CsAuBr2F (I4/mmm) by r2SCAN+rVV10 → distance to the next valence band 1.01 eV
B3 Cs1 O7 Si1 (Pna2₁, No. 33) by r²SCAN → distance to the next valence band 0.00 eV
Ca3 Sn1 Te4 (P4/mmm, No. 123) by r2SCAN+rVV10 → distance to the next valence band 1.49 eV
Pr1 S3 Tl3 (P2₁/m, No. 11) by r2SCAN+rVV10 → distance to the next valence band 0.08 eV
ordered In₀.₅Ga₀.₅Te₀.₅Se₀.₅ (P3m1, No. 156) by r2SCAN+rVV10 → distance to the next valence band 0.23 eV
C13H7Cl3O3 (P-1) by r2SCAN+rVV10 → distance to the next valence band 0.01 eV
Ag2 Cs1 I4 Tl1 (I222, No. 23) by r2SCAN+rVV10 → distance to the next valence band 0.29 eV
Mg1 Sb4 Se7 (C2/m, No. 12) by r2SCAN+rVV10 → distance to the next valence band 0.57 eV